{"formula": "ThRh3(100)/TlCl(110) contact", "xc": "r2SCAN+rVV10 with HSE06 band edges", "remark": "this method failed a lab check: a barrier's change between two metals on one substrate", "electron barrier height [eV]": 0.486, "hole barrier height [eV]": 1.78}
{"formula": "Re(0001)/rhombohedral Ga2O3(0001) contact", "xc": "r2SCAN+rVV10 with HSE06 band edges", "remark": "this method failed a lab check: a barrier's change between two metals on one substrate", "electron barrier height [eV]": 0.598, "hole barrier height [eV]": 4.04}
{"formula": "InTe(110)/KAuO2(011) contact", "xc": "r2SCAN+rVV10 with HSE06 band edges", "remark": "this method failed a lab check: a barrier's change between two metals on one substrate", "electron barrier height [eV]": 0.562, "hole barrier height [eV]": 2.34}
{"formula": "a-Zr0.6Si0.4O1.71N0.19/GaN heterojunction", "xc": "r2SCAN with hybrid band edges", "remark": "a learned potential made the glass; this method failed a lab check: barrier for electrons", "CBO (Zr0.6Si0.4O1.71N0.19 minus GaN) [eV]": 1.89}
{"formula": "Fm-3m Al(111) on C2/c Bi2Se3O10(110)", "xc": "r2SCAN+rVV10 with HSE06 band edges", "remark": "this method failed a lab check: a barrier's change between two metals on one substrate", "electron barrier height [eV]": 1.42, "hole barrier height [eV]": 3.28}
{"formula": "Re(0001)/CuGaS2(103) contact", "xc": "r2SCAN+rVV10 with HSE06 band edges", "remark": "this method failed a lab check: a barrier's change between two metals on one substrate", "electron barrier height [eV]": 0.914, "hole barrier height [eV]": 1.27}
{"formula": "RuAl(110)/Zr3GeO8(001) contact", "xc": "r2SCAN+rVV10 with HSE06 band edges", "remark": "this method failed a lab check: a barrier's change between two metals on one substrate", "electron barrier height [eV]": 1.90, "hole barrier height [eV]": 3.82}
{"formula": "VN(100)/cubic CdSe(100) contact", "xc": "r2SCAN+rVV10 with HSE06 band edges", "remark": "this method failed a lab check: a barrier's change between two metals on one substrate", "electron barrier height [eV]": -0.0980, "hole barrier height [eV]": 1.49}